DFT results

MACE-MPA-0 (machine-learned potential) gives a Ga-for-Si substitution (site 1 of 4) in C6Si4TaTi (P3m1, trigonal) (1 in 16) a substitution energy of 1.3 eV. BEEF-vdW predicts that a (100)-oriented surface of Al2BaS4 (I422, tetragonal) (3.8 Å film) (remark: doubtful: it includes the strain energy of another functional's geometry) has a surface energy of 0.3 J/m2. BEEF-vdW gives a neutral Mo-on-Ta antisite in TaMoCo4Pt2 (Amm2) (32-atom cell, from the pure elements) (remark: doubtful: it includes the strain energy of another functional's geometry) a formation energy of 1.1 eV. r2SCAN+D3(BJ) predicts that Pt2Se3Te (Pm) has a density of states within about 0.4 eV of the Fermi level of 0.276 states/eV per atom.